Simulation summary

- (Te2S2)(SO3F)2 (space group P-1): HSE06+D3 computed E_g^dir 1.90 eV, ρ 3.46 g/cc, formation energy ΔE_cp relative to the most competing phases 65 meV atom⁻¹
- ScYTe₂Se₂ (space group #4): r2SCAN shear elastic modulus 23 GPa, E 57 GPa
- cubic perovskite CuSrO₃: r2SCAN, from the optical spectrum intraband plasma frequency 4.86 eV
- NaB₇N₇H₂PO₂ (space group #2): r2SCAN+rVV10 heat of formation -1.39 eV/atom
- Nb₂BaNaO₆ (space group #225): r2SCAN ρ 5.61 g/cc, formation energy ΔE_cp relative to the most competing phases -6 meV atom⁻¹, cohesion energy 6.23 eV/atom, density of states at the Fermi level 0.18 per eV per atom
- Mg2Ta2V2O9 (space group P-3c1), temperature: 300: r2SCAN 4ph scattering rate Γ_4ph normalised by the total rate for heat-carrying modes at 300 K (BTE with r2SCAN force constants) 3.7 %, r2SCAN BTE mean free path Λ_50 at 50% thermal conductivity accumulation at 300 K 67.5 nm
- LaMgAsO (space group P4/nmm): HSE06 heat of formation -2.16 eV/atom
- Bi4Nb20O13 (space group P4/mmm): r2SCAN bulk modulus B 178 GPa
- KMoSbO5 (space group P21/c): r2SCAN+rVV10 shear elastic modulus 17 GPa, E 44 GPa
- Ni₂MgY₆ (space group #71): r2SCAN ρ(300 K) 320.5 uOhm cm
- Ni₉O₁₄ (space group #12), temperature: 300: Boltzmann equation in r2SCAN+U mode-averaged phonon linewidth normalized by frequency at 300 K in r2SCAN with a Hubbard U correction 0.7 %, off-diagonal share of the phonon thermal conductivity at 300 K in an r2SCAN+U BTE calculation 1.63 %
- AlNiYSi (space group #63), (001) facet, non-spin-polarized: r2SCAN E_vac − E_F 4.01 eV
- Ru₄PrB₄ (space group #86): LDA bulk modulus B 257 GPa
- Au₂YO₄ (space group #88): PBEsol ρ 10.27 g/cc, formation energy ΔE_cp relative to the most competing phases 56 meV atom⁻¹, density of states at the Fermi level 0.67 per eV per atom
- TaNiGa (space group Cmcm): r2SCAN magnetic moment 0.21 μB/atom
- TiCu3Si (space group P4/nmm): r2SCAN average volume per atom 12.8 Å3/atom